When B2 ScRu (space group Pm-3m) is calculated with PET-OMat-S (machine-learned potential), the polycrystalline longitudinal sound velocity is 5.175 km s⁻¹, the aggregate shear-wave velocity VS is 2.463 km s⁻¹ and the θD^el is 323.6 K. When rhombohedral ZrAg (space group R-3m, no. 166) is calculated with PBEsol, the polycrystalline longitudinal sound velocity is 3.951 km s⁻¹, the aggregate shear-wave velocity VS is 1.615 km s⁻¹ and the θD^el is 203.3 K. In the lab, HgSe (F-43m) shows a Debye temperature of 152 K (zinc blende, from elastic constants). When zinc-blende HgSe is calculated with PBE, the polycrystalline longitudinal sound velocity is 2.855 km s⁻¹, the aggregate shear-wave velocity VS is 1.352 km s⁻¹ and the θD^el is 144.5 K. Experiment gives Ta (Im-3m) a longitudinal speed of sound of 4.15 km/s (ultrasonic), a transverse speed of sound of 2036 m/s (293 K) and a Debye temperature of 245 K (bcc, calorimetric, approximate). When alpha-Ta is calculated with EAM (force field), the polycrystalline longitudinal sound velocity is 4.121 km s⁻¹, the aggregate shear-wave velocity VS is 2.022 km s⁻¹ and the θD^el is 257.9 K.